Simulation summary

MS-B86bl gives orthorhombic GaSeF [No. 58] a mean electron effective mass of 0.30 electron masses.

HSE predicts that NaCaYF6 [P3] has a lattice constant a of 5.993 Å and a lattice constant c of 3.560 Å.

r²SCAN gives the (100) surface plane of tetragonal Zr<sub>2</sub>Ni<sub>2</sub>Sn [No. 136] (10.5 Å slab) a work function of 3.59 eV.

GGA-PBEsol gives the (100) surface plane of tetragonal Ti<sub>4</sub>CoCu<sub>3</sub> [No. 107] (8.6 Å slab) a surface energy of 1.94 J/m².